First-principles data

1. VRhPdAu in P4mm: r²SCAN V<sub>zz</sub> at the Au nucleus 4.66 ×10²¹ V/m², quadrupole asymmetry parameter for gold 0.00
2. MoLi<sub>4</sub>Br<sub>6</sub>F in F-43m: r2SCAN+SOC local orbital moment on Mo for spin quantisation along the c axis -0.019 μ_B, μ<sub>orb</sub> of Mo (spins ∥ a) -0.019 μ_B